First-principles data

Formula, Theory, Remark, Intramolecular Ti–C bond length of the adsorbed species [Å]
Ti(CH3CH(CH3)O)3(CH3C(CH3)O) adsorbed on Si/Ti-terminated Ti5Si3(0001), rev-vdW-DF2, the program warned about an electronic state, 2.13